Computed values

Within DFT-r2SCAN, the Be_Ga–Si_In complex in CuAu-I ordered In₀.₅Ga₀.₅As (space group P4̄m2, #115) (q = 0, mostly random alloy modeled by alternating In/Ga (001) layers) (remark: such values missed their lab check; one k-point can split like atoms by about 0.3 eV) is found to have an initial-state chemical shift of the arsenic 3d binding energy for one atom 4.3 Å from the centre of the defect, referenced to the perfect lattice of 0.44 eV.
Within DFT-r2SCAN, Mg on Ga's site next to a vacancy of As in zinc-blende GaAs (space group F-43m) (charge 0) (remark: such values missed their lab check; one k-point can split like atoms by about 0.3 eV) is found to have an initial-state As 3d core-level binding energy shift relative to the pristine crystal, averaged over 2 atoms at 3.2 Å from the defect center (lower value of 2 inequivalent site types at that distance) of -0.48 eV, an initial-state ΔEB(As 3d) w.r.t. perfect crystal (one atom at r = 3.2 Å from defect center, higher-valued of 2 site types at this r) of -0.42 eV, an initial-state As 3d BE shift vs. the perfect crystal (avg. of 2 atoms, 4.0 Å from defect center) of -0.08 eV, an initial-state As 3d BE shift vs. the perfect crystal (avg. of 2 atoms, 4.1 Å from defect center) of 0.16 eV, an initial-state chemical shift of the arsenic 3d binding energy for one atom 4.7 Å from the centre of the defect, referenced to the perfect lattice of 0.00 eV and an initial-state As 3d BE shift vs. the perfect crystal (avg. of 2 atoms, 4.8 Å from defect center) of 0.19 eV.